When Rh2Pt3Cu2 [R3m] (at 4 GPa) is calculated with r²SCAN, the (V − V0)/V0 is -1.606 %. We ran r²SCAN on Pt3Ge [I4/mcm, #140] (at 9 GPa) and found that its (V − V0)/V0 is -3.572 %. When ordered In0.75Ga0.25N [R-3m, #166] (at 7.5 GPa) is calculated with HSE, the (V − V0)/V0 is -3.320 %. We ran HSE on palmierite-type Ba3Nb2O8 [R-3m] (at 3 GPa) and found that its (V − V0)/V0 is -3.990 %. We ran r2SCAN+rVV10 on Ge3Bi2Se6 [R3m, #160] (at 1 GPa) and found that its (V − V0)/V0 is -2.930 %. We ran HSE on Sc2C3N6 [R-3c] (at 2.5 GPa) and found that its (V − V0)/V0 is -3.273 %. When IrPd2 [I4/mmm, #139] (at 4 GPa) is calculated with r²SCAN, the (V − V0)/V0 is -1.601 %. When Hf2VS6 [R-3, #148] (at 1 GPa) is calculated with r2SCAN+D3(BJ), the (V − V0)/V0 is -2.620 %. When C12H11Cl3CoN6 [P-1] (at 2 GPa) is calculated with r2SCAN+D3(BJ), the (V − V0)/V0 is -10.43 %. We ran r²SCAN on β-Nb2C [P-31m] (at 9 GPa) and found that its (V − V0)/V0 is -3.303 %. We ran r²SCAN on Ru2B3 [P63/mmc, #194] (at 15 GPa) and found that its (V − V0)/V0 is -4.308 %. When ordered Ta0.5Nb0.5Au3Zn2 [P4/mmm, #123] (at 15 GPa) is calculated with r²SCAN, the (V − V0)/V0 is -7.624 %. When Al5Ga2P6As [R3m, #160] (at 2 GPa) is calculated with HSE, the (V − V0)/V0 is -2.151 %. When Bi3SbSeTe5 [R3m, #160] (at 0.5 GPa) is calculated with HSE06+D3, the (V − V0)/V0 is -1.753 %. When ordered MoReS3.5Se0.5 [P3m1, #156] (at 0.5 GPa) is calculated with r2SCAN+D3(BJ), the (V − V0)/V0 is -1.226 %. We ran r²SCAN on LaBi [P4/mmm, #123] (at 4.5 GPa) and found that its (V − V0)/V0 is -6.831 %.